Simulation summary

compound	functional	shortest adatom–Si bond length at the global-minimum site [angstrom]	elevation above the unadsorbed surface's outermost atom at the energetically lowest site [angstrom]	Bader charge in the ground-state adsorption site [e]	absolute Hirshfeld spin moment of the adatom at its most stable site [Bohr magnetons]
single Ag adatom on bare CoSi2(111), ending in a Si-Co-Si trilayer	r2SCAN+rVV10	2.54	1.19	0.03	0.00